Calculated properties

monoclinic Bi1 O4 Y1(111̄) (space group P2/c) | r2SCAN meta-GGA | surface energy σ: 0.88 J/m2
orthorhombic B12 H10 Mg1(031) (space group Imma) | r2SCAN meta-GGA (remark: may be polar) | surface energy σ: 0.66 J/m2
cubic Ni1 Pa1 Sn1(110) (space group F4̄3m) | r2SCAN meta-GGA | surface energy σ: 1.51 J/m2
orthorhombic Re1 Si1 Zr1(112) (space group Pnma) | r2SCAN meta-GGA (remark: perhaps lowered by a distortion) | surface energy σ: 2.10 J/m2
tetragonal Fe1 Mn1 N2(111) (space group I4̄2d) | r2SCAN meta-GGA | surface energy σ: 1.49 J/m2
tetragonal Pt1 Se1(110) (space group P4₂/mmc) | r2SCAN meta-GGA | surface energy σ: 0.85 J/m2
orthorhombic Mn5 O12 Si1(100) (space group Cmmm) | r2SCAN+U | surface energy σ: 1.21 J/m2
monoclinic Ca2 O6 Re1 Ti1(100) (space group P2₁/c) | r2SCAN meta-GGA | surface energy σ: 1.33 J/m2
Sb4Se3 (space group R-3m), (0001) surface | r2SCAN+rVV10 | surface energy σ: 0.19 J/m2
tetragonal Al1 Tc2(105) (space group I4/mmm) | r2SCAN meta-GGA | surface energy σ: 2.97 J/m2
TaWFe6 (space group R-3m), (0001) surface | r2SCAN meta-GGA | surface energy σ: 1.83 J/m2
cubic B6 Be13 C2 Si3(211) (space group I4̄3m) | r2SCAN meta-GGA (remark: may be polar) | surface energy σ: 2.18 J/m2
La4Cu3In5 (space group P-6m2), (10-11) surface | DFT (PBEsol) | surface energy σ: 0.95 J/m2
Ba3Sb2O8 (space group R-3m), (0001) surface | r2SCAN meta-GGA | surface energy σ: 0.67 J/m2
orthorhombic As1 Fe1 Te1(110) (space group P2₁2₁2), spin-unpolarized | r2SCAN meta-GGA | surface energy σ: 1.05 J/m2
orthorhombic Cu5 Li5 Na4 Si1 Te9(510) (space group C222₁) | r2SCAN meta-GGA | surface energy σ: 0.27 J/m2
monoclinic Ag1 As1 Mo2 S3(001) (space group Pm) | r2SCAN+rVV10 (remark: may be polar) | surface energy σ: 0.72 J/m2
cubic Co1 Cu7(110) (space group Fm3̄m) | r2SCAN meta-GGA | surface energy σ: 1.96 J/m2
Mn11CoGe4 (space group Pmm2), (001) surface | r2SCAN meta-GGA | surface energy σ: 1.24 J/m2
ZrTi3CrMn3Fe4 (space group Pm), (11-2) surface | r2SCAN meta-GGA | surface energy σ: 2.35 J/m2
tetragonal Ba1 Cu1 Ge1 Li1 Se4(101) (space group I4̄) | r2SCAN+rVV10 (remark: perhaps lowered by a distortion) | surface energy σ: 0.58 J/m2
D03 Fe₃Ga(210) | r2SCAN meta-GGA | surface energy σ: 2.00 J/m2
ZnVN2 (space group Pna21), (110) surface | r2SCAN meta-GGA | surface energy σ: 1.31 J/m2
monoclinic Ca2 O6 Ta1 W1(001) (space group P2₁/c) | r2SCAN meta-GGA (remark: may be polar) | surface energy σ: 1.44 J/m2